DFT results

- gaseous MoI3, name: molybdenum triiodide: PBE0-D3(BJ)//ωB97X-D3(BJ) (remark: not checked against measurements; probably a little low, as the bonds to iodine come out too short) VEA 2.40 eV, vertical detachment energy of the anion 3.20 eV